According to r²SCAN+U+rVV10, Mn₂WO₇ (manganese tungsten oxide) (C2/c) has a calculated electronic band gap of 1.1 eV.
According to r²SCAN+rVV10, SiSb₄ (R-3) has a calculated electronic band gap of 0.0 eV.
According to r2SCAN meta-GGA, Fe₈VS₈ (iron vanadium sulfide) (Fm-3m) has a calculated electronic band gap of 0.0 eV.
At the HSE06 hybrid DFT level, chalcopyrite BeCN₂ shows a calculated electronic band gap of 5.2 eV.